Computed values

DFT-r2SCAN predicts that TbDyCu2O2Se2 (P4mm) has an abs(C_Q) for O of 0.547 MHz and a position of the highest-frequency peak in the oxygen NQR spectrum of 0.163 MHz.

r2SCAN+rVV10 gives Ag3CuCl4 (I-42m) an abs(C_Q) for Cl of 14.4 MHz and a position of the highest-frequency peak in the chlorine NQR spectrum of 7.36 MHz.

r2SCAN+rVV10 gives Rb3CaCe3Se8 (R-3m) an abs(C_Q) for Ca of 0.887 MHz and a position of the highest-frequency peak in the calcium NQR spectrum of 0.190 MHz.

DFT-r2SCAN predicts that Au8AlGe2 (Immm) has an abs(C_Q) for Ge of 24.6 MHz and a position of the highest-frequency peak in the germanium NQR spectrum of 3.83 MHz.

r2SCAN+rVV10 gives CsZnIn2Br5 (I4/mcm) an abs(C_Q) for Zn of 4.34 MHz, a position of the highest-frequency peak in the zinc NQR spectrum of 1.30 MHz, an indium electric field gradient (V_zz) of -3.49 ×10²¹ V/m², a η_Q(In) of 0.46, an abs(C_Q) for In of 65.2 MHz and a position of the highest-frequency peak in the indium NQR spectrum of 10.7 MHz.

DFT-r2SCAN gives Sr2LaNi9 (R-3m) an abs(C_Q) for La of 63.3 MHz and a position of the highest-frequency peak in the lanthanum NQR spectrum of 13.6 MHz.

DFT-r2SCAN gives SrMoCoP2 (I-4m2) an abs(C_Q) for Mo of 2.47 MHz, a position of the highest-frequency peak in the molybdenum NQR spectrum of 0.740 MHz, a cobalt electric field gradient (V_zz) of 4.52 ×10²¹ V/m², a η_Q(Co) of 0.05, an abs(C_Q) for Co of 45.9 MHz and a position of the highest-frequency peak in the cobalt NQR spectrum of 9.84 MHz.

r2SCAN+rVV10 predicts that silver(II) triflate (P-1) has an abs(C_Q) for S of 2.50 MHz and a position of the highest-frequency peak in the sulfur NQR spectrum of 1.42 MHz.

DFT-r2SCAN predicts that Ca2MgAu6 (P-3m1) has an abs(C_Q) for Mg of 6.96 MHz and a position of the highest-frequency peak in the magnesium NQR spectrum of 2.09 MHz.

DFT-r2SCAN predicts that CsCaScF6 (Imma) has an abs(C_Q) for Ca of 2.73 MHz, a position of the highest-frequency peak in the calcium NQR spectrum of 0.562 MHz, a scandium electric field gradient (V_zz) of 2.31 ×10²¹ V/m², a η_Q(Sc) of 0.19, an abs(C_Q) for Sc of 12.3 MHz and a position of the highest-frequency peak in the scandium NQR spectrum of 2.62 MHz.

DFT-r2SCAN predicts that TiCu2 (Cmcm) has an abs(C_Q) for Cu of 8.01 MHz and a position of the highest-frequency peak in the copper NQR spectrum of 4.04 MHz.

DFT-r2SCAN gives Zr3Ti2Ni3 (P63/mcm) an abs(C_Q) for Ti of 30.7 MHz, a position of the highest-frequency peak in the titanium NQR spectrum of 6.57 MHz, a nickel electric field gradient (V_zz) of 1.79 ×10²¹ V/m², a η_Q(Ni) of 0.73, an abs(C_Q) for Ni of 7.02 MHz and a position of the highest-frequency peak in the nickel NQR spectrum of 3.81 MHz.